Calculated properties

r2SCAN run on CaMgPd4Sn2 in R-3m finished: states at the Fermi level per eV per atom of its element (Ca 3d) = 0.28, states at the Fermi level per eV per atom of its element (Pd 4d) = 0.22, states at the Fermi level per eV per atom of its element (Sn 5s) = 0.070, states at the Fermi level per eV per atom of its element (Sn 5p) = 0.53
r2SCAN run on Ra₃HfSn₂O₉ in No. 164 finished: distance to the next valence band = 0.00 eV